Simulation summary

Q: What does PBEsol+SOC give for NiRhPdGa (space group F$\bar{4}$3m) (-2% isotropic strain within the (001) plane)?
A: The magnetic moment is 0.20 μB per atom.

Task: estimate the WC result for Zn$_6$LaSc (space group P4/mmm).
Answer: density of electronic states g(E) within roughly 0.2 eV on either side of the Fermi level 0.357 states/eV per atom

Q: What does rMGGAC give for Ba2MnNbO6 (space group Fm-3m) (spins alternating (001) planes)?
A: The density of electronic states g(E) within roughly 0.4 eV on either side of the Fermi level is 0.092 states/eV per atom and the maximum local spin moment is 3.751 μ_B.

Task: estimate the r2SCAN result for BaMnAlIn$_2$ (space group P4/mmm) (remark: without LO-TO splitting).
Answer: highest Γ-point phonon frequency 377 1/cm

Task: estimate the r2SCAN+D3(BJ) result for 1T-zirconium disulfide (space group P$\bar{3}$m1).
Answer: calculated E$_g$^dir 1.808 eV

Task: estimate the MACE-MPA-0+D3(BJ) (machine-learned potential) result for In3Ga3S2Te4 (space group Cm).
Answer: compression modulus 22 GPa

Task: estimate the GW (G0W0 from PBE) result for Co$_2$AlSi (space group Fm$\bar{3}$m) (spin polarisation off).
Answer: calculated bandgap 0.00 eV

Task: estimate the PBEsol result for In$_2$Ge$_2$Te$_7$ (space group C2/m).
Answer: mass per unit volume 5.351 g cm⁻³, average nearest-neighbor distance ⟨d$_{NN}$⟩ 2.792 Å, unit-cell edge length a 13.57 Å, c-axis lattice parameter 8.584 Å, angle between the a and c axes of the conventional cell 127.8 deg and Te-site bond distance averaged over the first neighbor shell 2.846 Å